Compound, Case, Functional, Remark, "Adatom binding energy Eb, free-atom reference (positive = bound) [eV]"
single Cu adatom on TiN(111) with 1 ML of O occupying the sites of the next N layer, not reacted with the substrate, PBEsol, the same calculation in r2SCAN+rVV10 missed its lab check; an idealized termination, 2.01
isolated Mo atom adsorbed on the basal plane of single-layer 1T-HfS2, not reacted with the substrate, r2SCAN+rVV10, this method missed its lab check, 3.08
individual Ni adatom on the Ru(0001) slab with all fcc sites occupied by H atoms, not restricted to non-reactive adsorption, RPBE, "the same calculation in r2SCAN+rVV10 missed its lab check; it reacts with the surface, and a lower structure may well be missing", 2.83
isolated Mn adatom on the bare AlN(10-10) surface, not reacted with the substrate, HSE06+D3(BJ)//r2SCAN+rVV10, the same calculation in r2SCAN+rVV10 missed its lab check, 2.08
isolated Mo adatom on F-terminated Si(100)-(2×1) (one F per dimer atom), not restricted to non-reactive adsorption, rev-vdW-DF2, "the same calculation in r2SCAN+rVV10 missed its lab check; an atom lies within the surface; it reacts with the surface, and a lower structure may well be missing", 3.61
a single W adatom on bare β-Si3N4(0001), unreacted with the surface, PBEsol, "the same calculation in r2SCAN+rVV10 missed its lab check; the surface is metastable, as it has a lower form", 7.42
"a single Cu adatom on bare Si0.5Ge0.5(100), with buckled dimers (p(2×2))", unreacted with the surface, r2SCAN+rVV10, this method missed its lab check, 3.08
a single Ru adatom on bare ZrN(100), unreacted with the surface, PBEsol, the same calculation in r2SCAN+rVV10 missed its lab check, 5.37